DFT results

binding of C6H5O7³⁻ to [Mn(H2O)6]²⁺ in water to give [Mn(C6H5O7)(H2O)4]⁻ and 2 H2O, ligand, in any protonation state: citrate
functional: r²SCAN-D4/SMD//B3LYP-D4 with 12 explicit outer waters
remark: the same calculation in ωB97M-V/SMD missed its lab check; the method's mean absolute error on like measurements is 1.9 log units
log K for binding at 25 °C: 11.2

[Ru(H2O)6]³⁺(aq) + C2F3O2⁻(aq) ⇌ [Ru(C2F3O2)(H2O)5]²⁺(aq) + H2O, ligand, in any protonation state: trifluoroacetate
functional: PBE0-D3(BJ)/SMD//B3LYP-D4 with no outer waters
remark: the same calculation in ωB97M-V/SMD missed its lab check; the method's mean absolute error on like measurements is 8.8 log units
log K for binding at 25 °C: 9.2

solution equilibrium F^- + [HfF(H2O)7]^3+ <=> [HfF2(H2O)6]^2+ + H2O with water as the solvent
functional: PBE0-D3(BJ)/SMD//B3LYP-D4 with 12 explicit outer waters
remark: the same calculation in ωB97M-V/SMD missed its lab check; the method's mean absolute error on like measurements is 2.2 log units
log K for binding at 25 °C: 4.2

aqueous equilibrium [Mn(H2O)6]²⁺ + C2H4O7P2⁴⁻ ⇌ [Mn(C2H4O7P2)(H2O)4]²⁻ + 2 H2O, ligand, in any protonation state: 1-hydroxyethane-1,1-diphosphonate
functional: ωB97M-V/SMD//B3LYP-D4 with no outer waters
remark: this method missed its lab check; the method's mean absolute error on like measurements is 8.1 log units
log K for binding at 25 °C: 27.4
standard Gibbs free energy of reaction at 25 °C: -156.2 kJ mol⁻¹

[Al(H2O)6]³⁺(aq) + CH3O3S⁻(aq) ⇌ [Al(CH3O3S)(H2O)5]²⁺(aq) + H2O, ligand, in any protonation state: methanesulfonate
functional: ωB97M-V/SMD//B3LYP-D4 with no outer waters
remark: this method missed its lab check; the method's mean absolute error on like measurements is 8.1 log units
log K for binding at 25 °C: 4.8
standard Gibbs free energy of reaction at 25 °C: -27.2 kJ mol⁻¹

the aqueous equilibrium [La(H2O)9]³⁺ + C3H2O4²⁻ ⇌ [La(C3H2O4)(H2O)8]⁺ + H2O, ligand, in any protonation state: malonate
functional: r²SCAN-D4/SMD//B3LYP-D4 with no outer waters
remark: the same calculation in ωB97M-V/SMD missed its lab check; the method's mean absolute error on like measurements is 8.8 log units
log K for binding at 25 °C: 9.9

the aqueous equilibrium [Ru(H2O)6]³⁺ + C3H6NO2⁻ ⇌ [Ru(C3H6NO2)(H2O)4]²⁺ + 2 H2O, ligand, in any protonation state: L-alaninate
functional: ωB97M-V/C-PCM//B3LYP-D4 with no outer waters
remark: the same calculation in ωB97M-V/SMD missed its lab check
log K for binding at 25 °C: 39.7

[Ru(H2O)6]^3+ + H2P2O7^2- = [Ru(H2P2O7)(H2O)5]^+ + H2O (aqueous), ligand, in any protonation state: pyrophosphate
functional: ωB97M-V/SMD//B3LYP-D4 with no outer waters
remark: this method missed its lab check; the method's mean absolute error on like measurements is 8.1 log units
log K for binding at 25 °C: 20.0
standard Gibbs free energy of reaction at 25 °C: -114.3 kJ mol⁻¹